First-principles data

w-AlN:Y with Y at 33.3% of cation sites, film orientation (0001), +3% biaxial strain, Al₃₂Y₁₆N₄₈ simulation cell, one quasi-random structure | r2SCAN+rVV10 | average Born effective charge of Al perpendicular to the c axis: 2.64 e | mean Z*_zz of Al (z ∥ c): 2.76 e | average Born effective charge of Y perpendicular to the c axis: 3.13 e | mean Z*_zz of Y (z ∥ c): 3.46 e | average Born effective charge of N perpendicular to the c axis: -2.80 e | mean Z*_zz of N (z ∥ c): -2.99 e
Li-Hf co-doped wurtzite AlN with 8.33% Li and 16.7% Hf on the cation sites, zero pressure, one Al₃₆Hf₈Li₄N₄₈ SQS | r2SCAN+rVV10 | average Born effective charge of Al perpendicular to the c axis: 2.61 e | mean Z*_zz of Al (z ∥ c): 2.75 e | average Born effective charge of Hf perpendicular to the c axis: 3.60 e | mean Z*_zz of Hf (z ∥ c): 4.05 e | average Born effective charge of Li perpendicular to the c axis: 0.91 e | mean Z*_zz of Li (z ∥ c): 1.04 e
wurtzite Al₀.₆₇Sc₀.₃₃N doped with Be on 18.8% of cation sites and charge-compensated by vacancies on 6.25% of the N sites, zero pressure, one Al₂₃Sc₁₆Be₉N₄₅ SQS | r2SCAN+rVV10 | average Born effective charge of Al perpendicular to the c axis: 2.59 e | mean Z*_zz of Al (z ∥ c): 2.69 e | average Born effective charge of Sc perpendicular to the c axis: 3.02 e | mean Z*_zz of Sc (z ∥ c): 3.31 e | average Born effective charge of Be perpendicular to the c axis: 1.67 e | mean Z*_zz of Be (z ∥ c): 1.84 e
t-phase HfO₂ (P42/nmc) with 6.25% Al (cation-site basis) and 1.56% compensating O vacancies (O-site basis), Hf₃₀Al₂O₆₃ SQS supercell, one configuration, matched to the polar phase's (001) plane at +3% biaxial strain, own lowest-energy orientation | r2SCAN+rVV10 (remark: the tetragonal cell is distorted, and is tetragonal only on average) | Born effective charge Z* of Al (average): 3.12 e | Born effective charge Z* of Hf (average): 5.07 e | Born effective charge Z* of O (average): -2.51 e
w-Al₀.₈₃Sc₀.₁₇N:Lu with Lu at 16.7% of cation sites, zero pressure, one Al₃₂Sc₈Lu₈N₄₈ SQS | r2SCAN+rVV10 | average Born effective charge of Al perpendicular to the c axis: 2.63 e | mean Z*_zz of Al (z ∥ c): 2.73 e | average Born effective charge of Lu perpendicular to the c axis: 2.83 e | mean Z*_zz of Lu (z ∥ c): 3.12 e | average Born effective charge of Sc perpendicular to the c axis: 3.06 e | mean Z*_zz of Sc (z ∥ c): 3.30 e
P21/c Hf₀.₅Zr₀.₅O₂ co-doped with 6.25% Al and 6.25% Gd on the cation sublattice, charge-compensated by vacancies on 3.12% of O sites, zero pressure, one Hf₁₄Zr₁₄Al₂Gd₂O₆₂ SQS | r2SCAN+rVV10 (remark: a more distorted form of the stress-free monoclinic phase is lower) | Born effective charge Z* of Al (average): 3.29 e | Born effective charge Z* of Hf (average): 5.12 e | Born effective charge Z* of Zr (average): 5.17 e | Born effective charge Z* of Gd (average): 3.97 e | Born effective charge Z* of O (average): -2.56 e
w-AlN:Lu with Lu at 33.3% of cation sites, film orientation (0001), +1% biaxial strain, Al₃₂Lu₁₆N₄₈ simulation cell, one quasi-random structure | r2SCAN+rVV10 | average Born effective charge of Al perpendicular to the c axis: 2.64 e | mean Z*_zz of Al (z ∥ c): 2.76 e | average Born effective charge of Lu perpendicular to the c axis: 2.84 e | mean Z*_zz of Lu (z ∥ c): 3.19 e | average Born effective charge of N perpendicular to the c axis: -2.70 e | mean Z*_zz of N (z ∥ c): -2.90 e
P21/c ZrO₂ co-doped with 12.5% Al and 6.25% Ge on the cation sublattice, charge-compensated by vacancies on 3.12% of O sites, zero pressure, one Zr₂₆Al₄Ge₂O₆₂ SQS | r2SCAN+rVV10 | Born effective charge Z* of Al (average): 3.30 e | Born effective charge Z* of Zr (average): 5.18 e | Born effective charge Z* of Ge (average): 4.12 e | Born effective charge Z* of O (average): -2.52 e
tetragonal ZrO₂:Al,V (P42/nmc, 6.25% Al and 6.25% V relative to all cations), zero pressure, one Zr₂₈Al₂V₂O₆₄ SQS | r2SCAN+rVV10 (remark: the tetragonal cell is distorted, and is tetragonal only on average) | Born effective charge Z* of Al (average): 3.24 e | Born effective charge Z* of Zr (average): 5.41 e | Born effective charge Z* of V (average): 4.73 e | Born effective charge Z* of O (average): -2.62 e
Ca-Hf co-doped wurtzite AlN with 8.33% Ca and 8.33% Hf on the cation sites, zero pressure, one Al₄₀Ca₄Hf₄N₄₈ SQS | r2SCAN+rVV10 | average Born effective charge of Al perpendicular to the c axis: 2.57 e | mean Z*_zz of Al (z ∥ c): 2.72 e | average Born effective charge of Ca perpendicular to the c axis: 2.16 e | mean Z*_zz of Ca (z ∥ c): 2.32 e | average Born effective charge of Hf perpendicular to the c axis: 3.55 e | mean Z*_zz of Hf (z ∥ c): 4.07 e